DFT results

We ran r²SCAN+rVV10//rev-vdW-DF2 on CCCHCHCHCC(a) → CCHCHCHCC(a) + C(a) on the rhodium (100) surface (remark: the same calculation in rev-vdW-DF2 missed its lab check; the barrier may be far too high, as the path may not begin at the reactant's lowest pose) and found that its energy barrier for the surface reaction from the adsorbed initial state is 1.61 eV. We ran DD-r²SCAN on La on Hf's site next to interstitial Li in monoclinic HfO2 in P21/c (in its lowest form at each charge) (remark: not checked against measurements) and found that its lowest principal value of the force dipole tensor at defect charge q = 0 (positive when it dilates the crystal) is 19.0 eV, its intermediate eigenvalue of the elastic dipole tensor in charge state 0 (positive for lattice expansion) is 22.3 eV and its highest principal component of the elastic dipole tensor, P_max (charge state 0, positive for expansion of the host) is 31.5 eV. When NiCl2(ads) → NiCl(ads) + Cl(ads) on Al-terminated NiAl(100) is calculated with RPBE//rev-vdW-DF2 (remark: it probably has a faster way to split), the energy barrier for the surface reaction from the adsorbed initial state is 0.15 eV and the apparent activation energy relative to the gas-phase reactant is -4.29 eV. We ran dielectric-dependent r²SCAN hybrid on r²SCAN geometries on S on Si's site at the 90° Shockley partial in silicon (Si) in Fd-3m (Burgers vector 1/6⟨112⟩, line along ⟨110⟩, glide plane (111), core structure: glide set, with the single-period reconstruction, one defect per 15.4 Å of line) (remark: the same calculation in r2SCAN missed its lab check; the clean core has a lower form, which was corrected for) and found that its Eb to the dislocation (Eb > 0 attractive), EF at midgap, q_core = 0, q_bulk = +1 is 1.50 eV. When a neutral Si atom on As's site in clean (111)A surface of GaAs with 2×2 reconstruction (1.66 nm² cell) is calculated with r²SCAN+rVV10 (remark: a carrier lies partly on the slab's underside), the mean length of the Si atom's bonds to the host (in the second atomic layer (a fourfold site)) is 2.41 Å, the mean length of the Si atom's bonds to the host (in the second atomic layer (a threefold site)) is 2.39 Å, the mean length of the Si atom's bonds to the host in the fourth atomic layer is 2.38 Å and the average Si–host bond length for Si in the sixth atomic layer is 2.38 Å. We ran HSE06 on r²SCAN geometries on an O atom (bonded to 2 In and 2 Zn; 3.54 Å from the defect) at an O vacancy (charge +2; the missing O was bonded to 1 Ga and 3 Zn; nearest metals Zn at 2.1 Å, Zn at 2.3 Å, Ga at 2.9 Å, Zn at 2.9 Å and Zn at 3.4 Å) in amorphous In-Ga-Zn oxide (In:Ga:Zn = 1:1:2) (remark: such values missed their lab check; a learned potential made the glass) and found that its ¹⁷O C_Q is 1.78 MHz. We ran LC-ωPBE-D3(BJ)/SMD//B3LYP-D4 with no outer waters on the aqueous equilibrium [Zr(OH)4(H2O)2] + C5H9NO2 ⇌ [Zr(C5H8NO2)(OH)3(H2O)] + 2 H2O (ligand, in any protonation state: L-prolinate) (remark: not checked against measurements, and ωB97M-V/SMD's mean absolute error on binding constants is 9.3 log units) and found that its log K at 25 °C is 5.9. When the ligand transfer F* + TiCl4 → Cl* + TiFCl3, which hands Cl to a top Al atom (originally bonded to 6 F; already with 1 Cl in place of as many F) on α-AlF3(01-12) at its sixfold-coordinated site (1.92 nm² cell) is calculated with RPBE//r²SCAN+rVV10 (remark: not checked against measurements; the ligand ends on another atom), the overall reaction energy, separated reactants to separated products is 0.16 eV. When the aqueous half-reaction [Cu(C5H10NO2S)(H2O)3]⁺ + e⁻ → [Cu(C5H10NO2S)(H2O)2] + H2O (ligand, in any protonation state: L-methioninate) is calculated with LC-ωPBE-D3(BJ)/SMD//B3LYP-D4 with no outer waters and a literature proton hydration energy (remark: the same calculation in ωB97M-V/SMD missed its lab check; the method's mean absolute error on like measurements is 0.44 V), the standard electrode potential vs SHE is 0.34 V. When an O vacancy–H complex in the interface region of Al2O3 on the As-terminated (001) surface of GaAs (1.8 Å into the amorphous Al2O3 from interface 1, the upper As-terminated (001) face of GaAs against Al2O3) is calculated with HSE06 (remark: one site in one model; shallow levels aren't counted), the most stable defect charge state with the Fermi energy at the valence-band maximum of GaAs is 1 e and the stable charge q at the GaAs conduction-band edge Fermi level position is -1 e. We ran RPBE ΔSCF on r²SCAN+rVV10 geometries on a C atom (in C6H7; bonded to H and 2 C, and to Ni of the surface; one of 3 alike) of reacted Pt(MeCp)Me3 (split into C2H6Pt (on Ni and Si), C6H7 (on Ni and Si) and CH3 (on Si)) on clean NiSi(010) (Pnma setting, b the shortest axis) (coverage 0.89 per nm²) (remark: its lab check passed, but had no case like this; the thin slab distorts; the surface is metastable, as it has a lower form; other products may be lower) and found that its binding energy of the C 1s photoemission line (zero at the Fermi level, calibrated using one measured line) is 284.30 eV. We ran HSE06-D3(BJ)//r²SCAN+rVV10 on the reaction O-H* + ZrBr4 → O-ZrBr3* + HBr (first ligand exchange) on α-cristobalite SiO2(101) with 4.9 single silanols per nm² (1.63 nm² cell) (remark: r2SCAN+rVV10 missed its lab check on barriers) and found that its reaction barrier with respect to the adsorbed initial state is 0.71 eV, its ETS relative to the separated reactants is -0.52 eV, its ΔE‡_rev (from an intermediate) is 0.68 eV and its overall barrier Eb (biggest climb from any state to a downstream state, up to and including desorption) is 0.71 eV. When a hydroxyl's O at interstitial H (charge -1; with two electrons trapped on metals) in indium gallium oxide (amorphous, 3 In per 1 Ga) is calculated with HSE06 ΔSCF on r²SCAN geometries (remark: a learned potential made the glass; without the cell's charged background, about 0.2 eV higher per unit of positive charge; most sites may ionize in a larger cell; some sites aren't minima in HSE06; some sites include a lasting rearrangement of the glass; most sites are probably less stable than at charge +1), the O 1s XPS binding energy shift from the oxygen average of the defect-free film, mean of the 4 sites coordinated to 1 In and 1 Ga is 0.68 eV. We ran harmonic transition-state theory on r²SCAN+rVV10//rev-vdW-DF2 on the reaction Ir(CH2CHCHCH2)(Cp)* + O* → Ir(cyclo[CCHCHCHCH])(CH2CHCHCH2)* + OH* on Ir(100) (remark: the same calculation in rev-vdW-DF2 missed its lab check on barriers; an adsorbate's ring lies on the surface, and has nearly left its metal) and found that its log10 of the backward rate constant in site⁻¹ s⁻¹ at 300 °C and unit coverages is -27.3. We ran HSE06 on the Pt_Si defect in zinc blende silicon carbide (in its lowest form at each charge) (remark: the spin is unsure; not checked against measurements) and found that its change in defect formation energy at -1.5% volumetric strain under hydrostatic deformation, charge state 0 is 144 meV, its change in defect formation energy at +1.5% volumetric strain under hydrostatic deformation, charge state 0 is -139 meV, its change in defect formation energy at -2% biaxial strain in the (001) plane, most favorable orientation, charge state 0 is 167 meV, its change in defect formation energy at +2% biaxial strain in the (001) plane, most favorable orientation, charge state 0 is -396 meV, its E_form(ε = -1%) − E_form(ε = 0), uniaxial σ ∥ [110], q = 0, lowest-energy orientation is 36 meV and its E_form(ε = +1%) − E_form(ε = 0), uniaxial σ ∥ [110], q = 0, lowest-energy orientation is -107 meV. When Fe on W's site at the ⟨100⟩ edge dislocation in tungsten (W) in Im-3m (Burgers vector ⟨100⟩, line along ⟨011⟩, glide plane (011), one defect per 8.9 Å of line) is calculated with PBEsol, the distance between Fe and its closest neighboring atom in the bulk is 2.71 Å, the Löwdin charge of Fe in the bulk is 0.52 e and the Hirshfeld moment on the Fe atom in the bulk crystal is 2.18 Bohr magnetons. When the gas-phase abstraction Rh(EtCp)(CO)2 + Cl → Rh(cyclo[C(CH2CH2)CHCHCHCH])(CO)2 + HCl is calculated with ωB97X-D3(BJ), the change in entropy from reactants to products at 298 K and 1 bar is 31.4 J/(mol K) and the zero-point energy correction to the reaction enthalpy is -22.1 kJ/mol. We ran r²SCAN with semicore states on an O atom (bonded to 3 In and 1 Ga at 1.86 to 2.38 Å) in amorphous In-Ga-Zn oxide (In:Ga:Zn = 3:2:1) (defect-free, quenched sample 5) (remark: such values missed their lab check; a learned potential made the glass) and found that its ¹⁷O C_Q is 3.65 MHz. We ran r²SCAN with HSE06 band edges on the P_O defect in magnesium aluminate spinel (remark: an unsure finite-size correction; the host's gap may be too narrow; this method missed its lab check) and found that its charge-state transition level (3+/+) referenced to the VBM is 2.60 eV and its charge-state transition level (3+/+) under the CBM is 4.58 eV. We ran HSE06 on r²SCAN geometries on an H atom (neighbours Ga at 1.57 Å (which has 3 O), In at 1.99 Å (5 O); nearest O at 2.24 and 2.51 Å) at an O vacancy with one H 3.5 Å away (charge -1; as H on metal; the missing O was bonded to 2 In and 1 Ga; the metals nearest to the vacant site are In at 1.7 Å, In at 1.8 Å, In at 2.1 Å, In at 3.0 Å and In at 3.6 Å) in amorphous 4:1:1 indium-gallium-zinc oxide (remark: such values missed their lab check, which had only other elements; a learned potential made the glass; it may ionize in a larger cell; metals trap two of the electrons, and in HSE06 such forms are almost never as stable as charge +1) and found that its nuclear quadrupole coupling constant C_Q of ²H is 0.096 MHz and its asymmetry parameter of the nuclear quadrupole interaction is 0.09. We ran HSE06 on Fe on Ga's site next to interstitial N in wurtzite GaN in P63mc (in its lowest form at each charge) (remark: not checked against measurements) and found that its lowest of the three principal elastic dipole components, charge +1, Fermi level pinned to the VBM (positive = lattice dilation) is 9.8 eV, its middle principal elastic dipole moment at charge +1, Fermi level at VBM (sign convention: positive expands the crystal) is 13.4 eV and its largest elastic dipole eigenvalue at charge +1, Fermi energy at the valence-band maximum (positive if the lattice expands) is 22.0 eV. When acid hydrolysis of the Si–O bond in the low-k organosilicate cluster model Si(CH3)2(OH)-OH by aqueous H3O⁺ (3 further explicit waters, etchant at 1 mol/L, associative path) is calculated with ωB97M-V/SMD//B3LYP-D4 (remark: this method missed its lab check; probably too high, as the hydronium must stay beside the bond), the ΔEel(separated reactants → reactant complex) is -37.9 kJ/mol, the electronic energy change from the isolated reactants to the first TS (silicon–oxygen bond formation and hydrogen transfer) is 8.7 kJ/mol, the ΔE_elec of the intermediate (adduct) vs. separated reactants is -2.0 kJ/mol, the E_elec(TS2, Si–O breaking and H transfer) − E_elec(separated reactants) is 8.7 kJ/mol and the electronic energy of the post-reactive complex measured from the reactants at infinite separation is -37.8 kJ/mol. When a Ta atom (in C8H24N4Ta; bonded to 4 N, and to 2 O of the surface) of the adsorbed product of the step O-H* + Ta(NMe2)5 → O-Ta(NMe2)4* + HNMe2 on hydroxylated wurtzite ZnO(0001), with 5.6 bridging OH per nm² (coverage 0.92 per nm²) is calculated with r²SCAN ΔSCF on r²SCAN+rVV10 geometries (remark: its lab check passed, but had no case like this; the slab has an unscreened polarization field; the slab's own field lowers the top's lines by roughly 0.2 eV against the substrate's; its calibration, in a metal, may not carry over; the product may have lower forms; less sure for a transition metal in a compound), the Ta 4f7/2 BE (vs. E_vac of the adsorbate-free surface, one-point calibration to experiment) is 27.54 eV. We ran r2SCAN on a nearest-neighbor Mg_Ga–Si_Ga pair in ZB gallium arsenide (charge 0, atom: Si with 4 As at 2.35 to 2.40 Å, part of the defect) and found that its QTAIM atomic charge of Si in the ground state is 1.20 e.